DFT results

[Al(C₆H₅O)(H₂O)₅]²⁺ complex in water, octahedral, singlet, ligand bound by 1 phenolic O; ligand, in any protonation state: phenolate by B3LYP-D4/C-PCM with no outer waters → bond length from Al to the ligand's phenolic O 1.773 Å, shortest Al–O_w bond distance 1.930 Å, longest Al–O(aqua) distance 1.951 Å